At the r2SCAN level, La2RuZn3 [R-3m, no. 166] shows a lattice constant a of 5.417 Å and a lattice constant c of 14.03 Å. According to HSE06, Ta2NbAsP2 [Amm2, no. 38] (remark: doubtful: it includes the strain energy of another functional's geometry) has a formation energy of -1.01 eV/atom. At the r2SCAN level, Ni_Sn in rutile tin dioxide [P42/mnm, no. 136] (1 in 8) shows a substitution energy of 4.38 eV. According to HSE06, double half-Heusler Ti2Ni2InSb has a formation energy of -0.56 eV/atom. According to r2SCAN, neutral V_La in BaLaBi [I4/mmm, no. 139] (30-atom cell) has a mean outward shift of the defect site's first shell of neighbours of -0.142 Å and a largest shift of a host atom of 0.486 Å. At the HSE06 level, a (100)-oriented surface of K3OBr [P4/mbm, no. 127] (10.9 Å film) shows an electron affinity of 0.74 eV. At the PBEsol level, CaCu2GaGe [Imm2, no. 44] shows a calculated band gap of 0.00 eV. At the LDA level, Sb_Te (next to 3 Cd and 1 Mg) in Mg3Cd3S4Te2 [P3m1, no. 156] (1 in 8) (remark: doubtful: it includes the strain energy of another functional's geometry) shows a substitution energy of 1.24 eV. According to PET-OMat-S (machine-learned potential), VSn2 [P6222] has a bulk modulus of 82 GPa. At the PBEsol level, a (110)-oriented surface of Y3Ru2Ni [P4/mmm, no. 123] (9.5 Å film) shows a work function of 3.60 eV. At the r2SCAN level, a (11-20)-oriented surface of Na2Ta2SeS3 [P3m1, no. 156] (5.1 Å film) shows a work function of 3.57 eV. According to HSE06, MnNi4Si6 [I-42m, no. 121] has a net magnetic moment of 0.39 μB/atom. At the HSE06+D3(BJ) level, an ultrathin sheet of IrNiSe4 [C2/m, no. 12] (3 layers) shows a work function of 5.69 eV. According to r2SCAN, a (100)-oriented surface of HgGeSe [Pmn21, no. 31] (9.7 Å film) has an electron affinity of 4.22 eV. According to optB86b-vdW+SOC, Fe3Co5 [I4/mmm, no. 139] has a net magnetic moment of 1.89 μB/atom. According to LDA, a (010)-oriented surface of Hf4CN [Cmmm, no. 65] (7.5 Å film) has a work function of 3.03 eV. According to optB86b-vdW, Zr2Co3Al [P63/mmc] (remark: doubtful: the average over energy may be far from the value at the Fermi level itself, and can even change the other way) has a density of states within about 0.4 eV of the Fermi level of 0.966 states/eV per atom. At the HSE06 level, Hg_Ga (5-fold site) in SrAu2Ga2 [Cmme, no. 67] (1 in 12) shows a density of states within about 0.4 eV of the Fermi level of 0.367 states/eV per atom. At the HISS level, a (110) film of ThSb (about 11 Å thick) shows a work function of 3.59 eV. According to PBEsol+U, the (110) surface of V2AgO6 [P-1] (9.9 Å film) (remark: doubtful: it includes the strain energy of another functional's geometry) has a surface energy of 0.42 J/m2. According to HSE06, the (100) surface of RbSrCl2Br [P4/mbm] (3.8 Å film) has a calculated band gap of 5.13 eV. At the rVV10 level, neutral V_Se (site 5 of 6) in PdZrMoSe6 [Cm, no. 8] (27-atom cell, from the pure elements) shows a formation energy of 1.74 eV. At the PBEsol level, the (110) surface of Pt3Zn2 [P4/mmm] (7.9 Å film) shows a density of states within about 0.2 eV of the Fermi level of 0.587 states/eV per atom. According to r²SCAN+SOC, Sb_V (12-fold site) in V5Se4 [I4/m, no. 87] (1 in 15) has a density of states within about 0.4 eV of the Fermi level of 0.655 states/eV per atom.